formula & space group & case & functional & remark & principal HFCC A(⁷³Ge), smallest in magnitude [MHz] & ⁷³Ge A-tensor principal component (second largest in magnitude) [MHz] & principal component of A(⁷³Ge) with the largest absolute value [MHz] \\
\hline
zinc-blende SiGe & F-43m & Ga on Si's site next to interstitial H, an ordered alloy, charge -1, spin 1/2, about Cs symmetry, nucleus: Ge with 4 Si at 2.39 to 2.40 Å, 5.8 Å from the atom with the most spin, mean of 2 alike & HSE06 & this charge is never the stable one; probably depends on the cell's size; the isotropic part lacks core polarization & -17.3 & -17.5 & -18.2 \\
Ge & - & H$_{\mathrm{i}}$, at the measured lattice, charge 0, spin 1/2, about D3d symmetry, nucleus: Ge with 4 Ge at 2.45 Å, 4.02 Å from the atom with the most spin, mean of 12 alike & HSE06 & this charge is never the stable one; probably depends on the cell's size; the isotropic part lacks core polarization & -5.07 & -5.21 & -5.29 \\